{"compound": "HgCaSr4", "space_group": "P4/mmm, tetragonal", "method": "r2SCAN meta-GGA", "elastic constant C33 [GPa]": 22.89, "elastic constant C44 [GPa]": 10.17, "Poisson's ratio (Hill average)": 0.288, "longitudinal speed of sound in a polycrystal [km/s]": 2.764, "transverse speed of sound in a polycrystal [km/s]": 1.508, "elastic Debye temperature [K]": 140.3}
{"compound": "YAuPb", "space_group": "P63/mmc", "method": "DFT (PBEsol)", "elastic constant C33 [GPa]": 78.23, "elastic constant C44 [GPa]": 33.87, "Poisson's ratio (Hill average)": 0.337, "longitudinal speed of sound in a polycrystal [km/s]": 3.179, "transverse speed of sound in a polycrystal [km/s]": 1.575, "elastic Debye temperature [K]": 183.8}